crystal & system & theory & remark & out-of-plane polarization in the film's middle as a share of the bulk's [%] \\
\hline
short-circuited NiAl(001)/Zn$_{0.67}$Mg$_{0.33}$O(0001)/NiAl(001) capacitor with a wurtzite film and Al-terminated electrodes & 8 cation planes thick, ordered alloy with zigzag chains of the rarer cation, CsCl-type NiAl strained to fit the film, single domain & r2SCAN+rVV10 & not checked against measurements; an interface reacted; carriers spilled into the film in r2SCAN+rVV10, so barriers and fields reflect a pinned band edge, not the interface & 101 \\
a shorted capacitor of polar (Pca21) Hf0.5Zr0.5O2 (111) between Ru(0001) electrodes & 6 cation planes thick, ordered alloy, hcp Ru strained to fit the film, abrupt single-domain model, polarization counted from cubic fluorite, with Hf in place of all the outermost cations at its top interface, polarized toward the top interface & r2SCAN+rVV10 & not checked against measurements & 105 \\
(0001)-oriented wurtzite Al$_{0.67}$Sc$_{0.33}$N between shorted (110)-oriented molybdenum electrodes & 8 cation planes thick, ordered alloy with zigzag chains of the rarer cation, bcc Mo strained to fit the film, abrupt single-domain model, with Hf in place of all the outermost cations at its top interface, polarized toward the top interface & r2SCAN+rVV10 & not checked against measurements & 99 \\
ferroelectric o-phase (Pca21) Hf$_{0.5}$Zr$_{0.5}$O$_{2}$ (001) layer between two grounded N-terminated TiN (111) contacts & 8 cation planes thick, ordered alloy, rock-salt TiN strained to the film, abrupt single-domain model, polarization relative to cubic fluorite, 1/2 O removed per outermost cation at the top interface, polarized away from the top interface & r2SCAN+rVV10 & not checked against measurements & 133 \\